## Cm6OsO12 (R-3, rhombohedral)
r2SCAN meta-GGA results
calculated energy gap including spin-orbit interaction: 0.00 eV

## C15 NaAu2
r2SCAN meta-GGA results
mean Bader atomic volume of sodium: 9.5 Å^3
mean Bader atomic volume of gold: 25.4 Å^3